With PBEsol, we obtain for rutile-type RuO2 (sheared by +1.8% between the [110] and [001] axes) an electron-phonon coupling constant λ of 0.891 and an electrons' mean free path at 300 K of 4.351 nm. Calculations on HfMoSi (space group Fmmm) with r2SCAN yield an electron-phonon coupling constant λ of 0.615 and an electrons' mean free path at 300 K of 3.003 nm.